Calculations on a surface Ga atom (bonded to 3 N, and to Ru of the adsorbate; 0.3 Å above the adsorbate-free surface's top heavy atom) beside intact adsorbed RuCp2 on bare GaN(10-10) (coverage 1.01 per nm²) with HSE06 ΔSCF on r²SCAN+rVV10 geometries (remark: its lab check passed, but had no case like this; partly dissociated, with a bond stretched by over 18%) yield a core-level Ga 2p3/2 binding-energy shift (relative to the substrate's own line) of -0.24 eV.